DFT results

amorphous InGaZnO4, Ga atom (bonded to 4 O; 2.87 Å from the defect) at an O vacancy holding one H (charge -1; as H on metal; the missing O was bonded to 2 In and 1 Zn; nearest metals In at 2.0 Å, In at 2.1 Å, Zn at 2.4 Å, Ga at 2.8 Å and Ga at 2.9 Å) by LAK on r2SCAN geometries (remark: such values missed their lab check; a learned potential made the glass; metals trap two of the electrons, and in HSE06 such forms are almost never as stable as charge +1; the sign means little, as η is near 1) => nuclear quadrupole coupling constant C_Q of ⁷¹Ga -8.8 MHz
amorphous form of Ga2O3, Ga atom (bonded to 5 O; 3.86 Å from the defect) at interstitial H (charge -1; as H on metal; nearest metals Ga at 1.5 Å, Ga at 3.0 Å, Ga at 3.1 Å, Ga at 3.1 Å and Ga at 3.2 Å) by HSE06 on r2SCAN geometries (remark: such values missed their lab check; a learned potential made the glass; usually not the lowest form at this charge) => nuclear quadrupole coupling constant C_Q of ⁷¹Ga 15.2 MHz